Calculated properties

## wurtzite-type Al0.67Sc0.33N(0001) capacitor with Ti-terminated TiN(111) electrodes at zero bias, 8 cation planes thick, ordered alloy with zigzag chains of the rarer cation, rock-salt TiN strained to fit the film, single domain, with Y in place of all the outermost cations at its top interface, polarized toward the top interface, at the interface that the polarization points away from
r²SCAN+rVV10 results
remark: not checked against measurements; the electrode is strained by up to 5.6%; an interface reacted
areal density of contacts from the film's Sc to the electrode's Ti: 14.5 per nm²
shortest length of contacts from the film's Sc to the electrode's Ti: 2.69 Å
mean length of contacts from the film's Sc to the electrode's Ti: 3.17 Å